Calculated properties

formula & system & method & e²qQ/h for ⁶⁹Ga [MHz] & integrated spin magnetization in the atom's Voronoi volume [electrons] \\
\hline
hexagonal GaN & gallium–nitrogen divacancy, charge +1, spin 1/2, about C1 symmetry, nucleus: Ga with 4 N at 1.92 to 1.95 Å, 1.92 Å from the atom with the most spin & DD-PBE0 on HSE06 geometries & -12.1 & -0.003 \\